Simulation summary

At the PBEsol level, AlCo(11-20) surface (P-6m2) (8.1 Å film) shows a work function φ of 4.19 eV. According to WC, Ga<sub>2</sub>CO(11-20) surface (P3m1) (9.9 Å film) (remark: doubtful) has a work function φ of 4.99 eV. At the PBEsol level, a 2D slab of TiZr<sub>3</sub>Te<sub>4</sub>P<sub>2</sub> shows a work function φ of 5.07 eV. According to PBE, W<sub>2</sub>CSi(11-20) surface (P-6m2) (10.4 Å film) has a work function φ of 4.48 eV. At the LDA level, the (001) surface of rock-salt InN (Fm-3m) (4.7 Å film) (remark: doubtful) shows a work function φ of 4.61 eV. According to PBE, hcp Cu(11-20) surface (6.4 Å film) has a work function φ of 4.45 eV. In the lab, Cu (fcc, Fm-3m) shows a work function of 4.4 eV (polycrystal). At the PBE level, the (100) surface of TiPtSi2 (Pmn21) (6.1 Å film) shows a work function φ of 4.56 eV. At the WC level, CuCoSi<sub>2</sub>(010) surface (Pmc2<sub>1</sub>) (11.3 Å film) shows a work function φ of 3.89 eV.